Calculated properties

crystal & case & method & remark & core-level Hf 4f7/2 binding-energy shift (relative to the substrate's own line) [eV] \\
\hline
clean (001)-oriented monoclinic HfO$_{2}$ surface & surface Hf atom (bonded to 5 O, and to 2 F of the adsorbate; 0.9 Å below the adsorbate-free surface's top heavy atom) beside intact adsorbed MoF6, surface coverage 0.95 nm⁻² & PBEsol ΔSCF on r2SCAN+rVV10 geometries & its lab check passed, but had no case like this; the surface is metastable, as it has a lower form; partly dissociated, with a bond stretched by over 18%; at best metastable, as a reacted form is lower; a bond of the surface opens; less sure for a transition metal in a compound & 0.49 \\